First-principles data

* reaction CH$_{3}$OH* → CH$_{2}$OH* + H* on Ru(0001) precovered with 1.3 DMPD per nm², 1.59 nm² cell, dmpd: 2,4-dimethylpentadienyl: rev-vdW-DF2 (remark: this method missed its lab check on clean surfaces' barriers; the clean surface's cell may differ in width) E$_{TS}$(covered) − E$_{TS}$(clean), both relative to the gas phase 0.14 eV